1. the reaction AlH2(acac)* → AlH(acac)* + H* on Al-terminated Ni2Al3(10-11), acac: acetylacetonate: harmonic transition-state theory on optB88-vdW//rev-vdW-DF2 (remark: the same calculation in rev-vdW-DF2 missed its lab check on barriers; a bond is so stretched that an adsorbate may be little more than its pieces) log10 of the forward rate constant in s⁻¹ at 200 °C 9.1, log10 of the forward rate constant in s⁻¹ at 300 °C 9.8, log10 of the forward rate constant in s⁻¹ at 400 °C 10.4
2. H2O* dissociation to OH* + H* on O/Ir(211) with 9.1 O atoms/nm², simulation cell of 1.09 nm² in the surface plane: harmonic transition-state theory on RPBE//rev-vdW-DF2 (remark: the layer has a lower arrangement that the search missed; the search may have missed a lower arrangement of the layer) log10 of the forward rate constant in s⁻¹ at 200 °C -1.1, log10 of the forward rate constant in s⁻¹ at 300 °C 1.3, log10 of the forward rate constant in s⁻¹ at 400 °C 3.0, log10(reaction probability per collision from the gas) at 300 °C, site blocking by the layer ignored -12.8
3. decomposition of adsorbed CH2NH to adsorbed CH2 and adsorbed NH on Al/Ru-terminated RuAl(110): harmonic transition-state theory on RPBE//rev-vdW-DF2 log10 of the forward rate constant in s⁻¹ at 200 °C 1.2, log10 of the forward rate constant in s⁻¹ at 300 °C 3.4, log10 of the forward rate constant in s⁻¹ at 400 °C 4.9, log10(k_rev/s⁻¹) at 300 °C, per site at unit coverages -0.6, log10 of the reactive sticking probability at 300 °C -5.4
4. reaction Mo(PhMe)2* → Mo(cyclo[C(CH2)CHCHCHCHCH])(PhMe)* + H* on Mo(110) precovered with 1.1 PhMe per nm², simulation cell of 1.75 nm² in the surface plane: harmonic transition-state theory on r²SCAN+rVV10//rev-vdW-DF2 (remark: the same calculation in rev-vdW-DF2 missed its lab check on clean surfaces' barriers; the barrier may be far too high, as the path may not begin at the reactant's lowest pose; may be too fast, as any rise to the separated fragments isn't counted) log10 of the forward rate constant in s⁻¹ at 200 °C 9.7, log10 of the forward rate constant in s⁻¹ at 300 °C 10.4, log10 of the forward rate constant in s⁻¹ at 400 °C 10.8
5. cleavage of adsorbed cyclo[CH(SiH)CHCHCHCH] into adsorbed cyclopentadienyl and adsorbed SiH on the Si-terminated Mo5Si3(110) surface: harmonic transition-state theory on r²SCAN+rVV10//rev-vdW-DF2 (remark: the same calculation in rev-vdW-DF2 missed its lab check on barriers) log10 of the forward rate constant in s⁻¹ at 200 °C 2.7, log10 of the forward rate constant in s⁻¹ at 300 °C 4.5, log10 of the forward rate constant in s⁻¹ at 400 °C 5.8, log10(k_rev/s⁻¹) at 300 °C, per site at unit coverages 6.5
6. dissociation of adsorbed Mo(C6H6)2 into adsorbed Mo(C6H6) and C6H6 on the Si-terminated (112) surface of tetragonal MoSi2 carrying 19.4 Mo atoms per nm², simulation cell of 1.65 nm² in the surface plane: harmonic transition-state theory on r²SCAN+rVV10//rev-vdW-DF2 (remark: the same calculation in rev-vdW-DF2 missed its lab check on clean surfaces' barriers; the surface itself rearranges; an adsorbed state may be short-lived; the barrier may be far too high, as the path may not begin at the reactant's lowest pose; only an estimate, as no saddle converged; may be too fast, as any rise to the separated fragments isn't counted) log10 of the forward rate constant in s⁻¹ at 200 °C -7.3, log10 of the forward rate constant in s⁻¹ at 300 °C -3.8, log10 of the forward rate constant in s⁻¹ at 400 °C -1.3
7. the reaction Zr(C2H5)F3* → ZrF3* + C2H5* on Al-terminated D023-ZrAl3(110): harmonic transition-state theory on rev-vdW-DF2 (remark: this method missed its lab check on barriers) log10 of the forward rate constant in s⁻¹ at 200 °C 4.3, log10 of the forward rate constant in s⁻¹ at 300 °C 6.0, log10 of the forward rate constant in s⁻¹ at 400 °C 7.2, log10(k_rev/s⁻¹) at 300 °C, per site at unit coverages 9.5
8. reaction acac* → CH3C(CH)O* + CH3CO* on Co/Si-terminated CoSi2(110), acac: acetylacetonate: harmonic transition-state theory on RPBE//rev-vdW-DF2 log10 of the forward rate constant in s⁻¹ at 200 °C 8.5, log10 of the forward rate constant in s⁻¹ at 300 °C 9.4, log10 of the forward rate constant in s⁻¹ at 400 °C 10.1, log10(k_rev/s⁻¹) at 300 °C, per site at unit coverages 5.9
9. decomposition of adsorbed Hf(HCl)(NH2)Cl2 to adsorbed Hf(NH2)Cl2 and adsorbed HCl on Hf/N-terminated HfN(100): harmonic transition-state theory on RPBE//rev-vdW-DF2 (remark: freeing the products takes more than this barrier; a reactant or product has no intact minimum; further bonds break past the saddle) log10 of the forward rate constant in s⁻¹ at 200 °C 10.2, log10 of the forward rate constant in s⁻¹ at 300 °C 10.6, log10 of the forward rate constant in s⁻¹ at 400 °C 10.9
10. reaction Ru(EtCp)(dmpd)* → Ru(cyclo[C(CH2CH3)CCHCHCH])(dmpd)* + H* on Ru(10-15) precovered with 11.8 H per nm², 1.69 nm² cell, dmpd: 2,4-dimethylpentadienyl: harmonic transition-state theory on rev-vdW-DF2 (remark: this method missed its lab check on clean surfaces' barriers; the barrier may be far too high, as the path may not begin at the reactant's lowest pose; may be too fast, as any rise to the separated fragments isn't counted) log10 of the forward rate constant in s⁻¹ at 200 °C 4.0, log10 of the forward rate constant in s⁻¹ at 300 °C 5.5, log10 of the forward rate constant in s⁻¹ at 400 °C 6.7, log10(reaction probability per collision from the gas) at 300 °C, site blocking by the layer ignored 0.0
11. splitting of surface-bound SiCl4 into adsorbed SiCl3 and one chlorine adatom on the silicon-terminated (110) face of Mo3Si precovered with 8.9 oxygen atoms per square nanometer, simulation cell of 1.35 nm² in the surface plane: harmonic transition-state theory on r²SCAN+rVV10//rev-vdW-DF2 (remark: the same calculation in rev-vdW-DF2 missed its lab check on clean surfaces' barriers; the layer has a lower arrangement that the search missed; the layer rearranges into a higher form than its reference, and a lower one may exist) log10 of the forward rate constant in s⁻¹ at 200 °C -1.7, log10 of the forward rate constant in s⁻¹ at 300 °C 0.7, log10 of the forward rate constant in s⁻¹ at 400 °C 2.4, log10(reaction probability per collision from the gas) at 300 °C, site blocking by the layer ignored -10.9
12. reaction NiCp(NO)* → Ni(NO)* + (Cp)* on Ni/Si-terminated NiSi(111) precovered with 7.8 Ni per nm², simulation cell of 1.16 nm² in the surface plane: harmonic transition-state theory on RPBE//rev-vdW-DF2 (remark: may be too fast, as any rise to the separated fragments isn't counted) log10 of the forward rate constant in s⁻¹ at 200 °C 9.8, log10 of the forward rate constant in s⁻¹ at 300 °C 10.3, log10 of the forward rate constant in s⁻¹ at 400 °C 10.7, log10 of the reactive sticking probability at 300 °C 0.0